Simulation summary

an O vacancy near the interface of monoclinic HfO2(001) on amorphous SiO2, 0.5 Å into the monoclinic HfO2 from interface 2 / TASK (remark: one site in one model; includes a wider rearrangement of the stack; the same calculation in HSE06 missed its lab check) / thermodynamic transition level ε(+2/+1) referenced to the valence band maximum of monoclinic HfO$_2$ 2.77 eV / thermodynamic transition level ε(+1/0) referenced to the valence band maximum of monoclinic HfO$_2$ 3.41 eV